Calculated properties

1. In3O4Br [P4/mmm, no. 123]: MACE-MPA-0 (machine-learned potential) ΔH_f -1.3 eV per atom
2. Ge3Si3N8 [Imm2, no. 44]: optB88-vdW ΔH_f -0.6 eV per atom
3. PbHfCSn [R3m, no. 160]: DFT-LDA ΔH_f 0.3 eV per atom
4. MoMn3Cu2C [Fd-3m, no. 227]: DFT (PBE) ΔH_f 0.3 eV per atom
5. VSnS4 [Cmmm, no. 65]: MACE-MPA-0 (machine-learned potential) ΔH_f -0.4 eV per atom
6. YScN2 [Fd-3m, no. 227]: SCAN (remark: doubtful: it includes the strain energy of another functional's geometry) ΔH_f -2.1 eV per atom
7. AlCu [Pm-3m, no. 221], initial space group P4/mmm: WC ΔH_f -0.2 eV per atom [lab value: AlCu (η2, C2/m): formation enthalpy -39.9 kJ/mol]
8. NbCr5B3 [Pmma, no. 51]: DFT (PBE) ΔH_f -0.3 eV per atom
9. AsCu3 [Pm-3m, no. 221]: DFT (PBEsol) ΔH_f 0.0 eV per atom [lab value: AsCu3 (phase not stated): formation enthalpy -2.8 kcal/mol, or -0.0304 eV/atom (298 K)]
10. Hf5S3Se7 [Cm, no. 8]: rev-vdW-DF2 ΔH_f -1.5 eV per atom
11. SrCaZr2O6 [I-42m]: DFT (PBEsol) ΔH_f -3.4 eV per atom
12. rutile SnO2: r²SCAN+D3(BJ) (remark: doubtful: it includes the strain energy of another functional's geometry) ΔH_f -2.0 eV per atom [lab value: formation enthalpy -577.63 kJ/mol, or -1.9956 eV/atom (tetragonal, 298 K)]
13. Ti3Pt3Ge2Si [C2221, no. 20]: DFT-LDA (remark: doubtful: it includes the strain energy of another functional's geometry) ΔH_f -0.9 eV per atom
14. GeSb2Se4 [R3m, no. 160]: DFT-LDA ΔH_f -0.2 eV per atom
15. Al2NP [P-3m1, no. 164]: rev-vdW-DF2 ΔH_f -0.4 eV per atom
16. GeBiInTe4 [P2]: DFT (PBE) ΔH_f -0.1 eV per atom
17. TiIrRu2Si4 [Pm]: DFT-LDA (remark: doubtful: it includes the strain energy of another functional's geometry) ΔH_f -0.5 eV per atom
18. Fe4Zr4Ge7 [Fmmm, no. 69]: DFT (PBE) ΔH_f -0.6 eV per atom
19. Cu5In4Sn [Cm, no. 8]: PET-OMat-S (machine-learned potential) ΔH_f 0.1 eV per atom
20. As3SbSeTe5 [Cm]: DFT (PBE) ΔH_f -0.1 eV per atom
21. BaCaNb2O6 [P4/mmm, no. 123]: DFT (PBE) (remark: doubtful: it includes the strain energy of another functional's geometry) ΔH_f -2.8 eV per atom
22. HfSnS2Se2 [P3m1, no. 156]: PET-OMat-S+D3(BJ) (machine-learned potential) ΔH_f -1.0 eV per atom
23. MgZn3S2Se2 [P3m1, no. 156]: DFT-LDA ΔH_f -0.9 eV per atom
24. Sr3Co2Au6Sn3 [C2/m]: DFT (PBE) ΔH_f -0.3 eV per atom
25. YScAlN3 [P3m1, no. 156]: DFT (PBE) (remark: doubtful: it includes the strain energy of another functional's geometry) ΔH_f -1.4 eV per atom
26. AgTlSTe [P1, no. 1]: DFT (PBE) ΔH_f -0.1 eV per atom
27. NbW3S7Se [P3m1, no. 156]: DFT (PBE) (remark: doubtful: it includes the strain energy of another functional's geometry) ΔH_f -0.9 eV per atom
28. W2SSe3 [P3m1, no. 156]: rev-vdW-DF2 (remark: doubtful: it includes the strain energy of another functional's geometry) ΔH_f -0.6 eV per atom
29. Mg2HgSTe2 [P3m1]: r2SCAN meta-GGA ΔH_f -0.8 eV per atom
30. SrSiSb2 [P3m1, no. 156]: SCAN (remark: doubtful: it includes the strain energy of another functional's geometry) ΔH_f 0.1 eV per atom
31. Hf3Pt2Si3 [Cmcm]: r2SCAN meta-GGA (remark: doubtful: it includes the strain energy of another functional's geometry) ΔH_f -1.1 eV per atom
32. SrZrPt4 [F-43m, no. 216]: DFT (PBEsol) ΔH_f -0.7 eV per atom